FrCsAt2 in P4/mmm | r2SCAN meta-GGA | static εr: 7
scheelite LuNbO4 in I41/a | DFT (PBEsol) | static εr: 23 [experiment: LuNbO4 (C2/c): static permittivity 17.4 (ceramic, microwave frequency (GHz))]
Ba3HfZr2O9 in P-3m1 | r2SCAN meta-GGA | static εr: 47
BaAg2SiS3Se in P1 | r2SCAN meta-GGA | static εr: 12
CsIrS2 in R-3m | DFT (PBEsol) | static εr: 13
wolframite-type GaNbO4 | DFT (PBEsol) | static εr: 26
RbMgSb in P4/nmm, at 1 GPa | r2SCAN meta-GGA | static εr: 10
Ag2CaSnCl6 in R3 | r2SCAN meta-GGA | static εr: 14
Ca4Bi2O in I4/mmm, +4.5% shear strain between [100] and [001] | r2SCAN meta-GGA | static εr: 34
La2O3 in Pnma | r2SCAN meta-GGA | static εr: 38 [experiment: La2O3 (P-3m1): static permittivity 30 (approximate)]
ScBS3 in R-3c | DFT (PBEsol) | static εr: 18
Ba2Al3GaO8 in P1 | DFT (PBEsol) | static εr: 12
Ba2SnO4 in Pbam | DFT (PBEsol) | static εr: 16
Li2BaSiS4 in I-42m | r2SCAN+D4 | static εr: 8
Ga2S2Te in I41md, -1.5% uniaxial strain parallel to [100] | r2SCAN meta-GGA | static εr: 8
GaAlB2P4 in Cm | DFT (PBEsol) (remark: doubtful) | static εr: 12
CuBS2 in I-42d, +3% biaxial strain in the (110) plane | DFT (PBEsol) | static εr: 10
Ba3As2P4N8O6 in P-1, +2.4% uniaxial strain parallel to [001] | r2SCAN meta-GGA | static εr: 11
LaSeCl in Pnma | DFT (PBEsol) (remark: doubtful) | static εr: 18
Sr2RuH6 in Fm-3m, biaxial ε∥ = +3%, (001) plane | DFT (PBEsol) | static εr: 11
palmierite-type Ba3V2O8, 12 GPa | DFT (PBEsol) | static εr: 16 [experiment: Ba3V2O8 (R-3m) at ambient pressure: static permittivity 13 (ceramic, at microwave frequency)]
BaTiN2 in I-42d | r2SCAN+D3(BJ)-ATM | static εr: 21
Ba2CaPbSe4 in P2/m | DFT (PBEsol) | static εr: 18
AuSbO4 in C2/c | DFT (PBEsol) | static εr: 8
Cu2AlGaTe4 in I-4 | r2SCAN+D3(BJ) (remark: doubtful) | static εr: 12
KAlO2 in I-42d | r2SCAN+D3(BJ) | static εr: 8
Sr4Ti3O10 in I4/mmm, -1% biaxial strain in the (001) plane | r2SCAN meta-GGA | static εr: 109 [experiment: unstrained Sr4Ti3O10 (I4/mmm): static permittivity 76 (ceramic, microwave frequency)]
InGaScAsS3 in Cm | r2SCAN meta-GGA (remark: doubtful) | static εr: 10
NaPS2 in Cc | DFT (PBEsol) | static εr: 8
CsLuInF7 in Amm2 | r2SCAN meta-GGA | static εr: 7
Sn2Nb2O7 in C2/m | DFT (PBEsol) | static εr: 46
RhClIBr in C2 | r2SCAN+D3(BJ)-ATM | static εr: 7